{"formula": "H-passivated Ge(111)", "case": "reaction GeH3SiH3(g) + H* → SiH3* + GeH4(g) (exchange with a surface group; the two bonds swap partners) at a surface Ge atom, 1.25 nm² surface cell", "xc": "rev-vdW-DF2//r²SCAN+rVV10", "remark": "not checked against measurements", "adsorption energy before reaction, E(adsorbed) − E(separated) [eV]": -0.21, "energy of the separated products relative to the separated reactants [eV]": -0.28, "E_rxn with the gaseous product still adsorbed, relative to the separated reactants [eV]": -0.44, "desorption energy of the volatile product [eV]": 0.16}
{"formula": "silicon (100) surface in the 2×1 reconstruction with one hydrogen atom at each end of every dimer", "case": "etch step H2O2(g) → H2O (near the surface, with no covalent bond to it) + O (on the site's neighbour Si and a further Si), with the surface's Si-Si and P-Si parted (the first reaction of H2O2 near the Si-Si back bond of (*Si)2(*SiH)SiH; doped with P; P in place of a subsurface Si, two bonds from the site), 1.18 nm² surface cell", "xc": "HSE06-D3(BJ)//r²SCAN+rVV10", "remark": "not checked against measurements; a state is metallic, and so sensitive to the k-mesh; its electronic state is in doubt", "E_ads = E(surface + reactant) − E(surface) − E(reactant) [eV]": -0.27}
{"formula": "β-Si3N4(0001) surface with 6.0 NH2/nm² and 6.0 NH/nm²", "case": "reaction N-W(NtBu)2(NMe2)* + N2H4 → N-W(NtBu)2(NHNH2)* + HNMe2 (co-reactant's ligand exchange; following N-H* + W(NtBu)2(NMe2)2 → N-W(NtBu)2(NMe2)* + HNMe2; the grafted W is bonded to one NH of the surface), 1.50 nm² supercell", "xc": "HSE06-D3(BJ)//r²SCAN+rVV10", "remark": "not checked against measurements", "E(pre-reaction complex) − E(surface) − E(gas-phase reactant) [eV]": -0.49, "reaction energy with reactants and products at infinite separation [eV]": 0.10, "final-state energy with the by-product desorbed, referenced to the isolated reactants (best site found) [eV]": -0.02, "net energy change for adsorption plus surface reaction, starting from separated reactants and excluding product desorption [eV]": -0.19, "energy of desorption of the volatile reaction product [eV]": 0.29}
{"formula": "hydroxylated monoclinic HfO2(-111) surface bearing 2.3 terminal OH and 2.3 bridging OH per nm²", "case": "reaction O-ZrCl3* + H2O → O-ZrCl2(OH)* + HCl (co-reactant's ligand exchange; following O-H* + ZrCl4 → O-ZrCl3* + HCl; the grafted Zr is bonded to two O and one OH of the surface), 1.31 nm² supercell", "xc": "r²SCAN+rVV10", "remark": "not checked against measurements", "E(pre-reaction complex) − E(surface) − E(gas-phase reactant) [eV]": -1.50, "reaction energy with reactants and products at infinite separation [eV]": 0.38, "final-state energy with the by-product desorbed, referenced to the isolated reactants (best site found) [eV]": -0.01, "net energy change for adsorption plus surface reaction, starting from separated reactants and excluding product desorption [eV]": -0.21, "energy of desorption of the volatile reaction product [eV]": 0.60}
{"formula": "(101) face of α-cristobalite (SiO2) bearing 4.9 single silanols (≡Si–OH) per square nanometre", "case": "reaction O-SiH(NMe2)2* + glycol → O-SiH(NMe2)(OCH2CH2OH)* + HNMe2 (co-reactant's ligand exchange; following O-H* + SiH(NMe2)3 → O-SiH(NMe2)2* + HNMe2; the grafted Si is bonded to one O of the surface), 1.63 nm² supercell", "xc": "r²SCAN+rVV10", "remark": "not checked against measurements", "E(pre-reaction complex) − E(surface) − E(gas-phase reactant) [eV]": -1.09, "reaction energy with reactants and products at infinite separation [eV]": -0.59, "final-state energy with the by-product desorbed, referenced to the isolated reactants (best site found) [eV]": -0.97, "net energy change for adsorption plus surface reaction, starting from separated reactants and excluding product desorption [eV]": -1.39, "energy of desorption of the volatile reaction product [eV]": 0.79}
{"formula": "chlorinated α-Al2O3(0001), with 5.1 terminal Cl and 5.1 bridging OH per nm²", "case": "reaction O-H* + Zr(NMe2)4 → O-Zr(NMe2)3* + HNMe2 (first ligand exchange), 1.37 nm² cell", "xc": "HSE06-D3(BJ)//r²SCAN+rVV10", "remark": "not checked against measurements", "adsorption energy before reaction, E(adsorbed) − E(separated) [eV]": -1.37, "best-site reaction energy including product desorption, from separated reactants to separated products (best of the sites found) [eV]": -1.19, "E_rxn with the gaseous product still adsorbed, relative to the separated reactants [eV]": 0.84}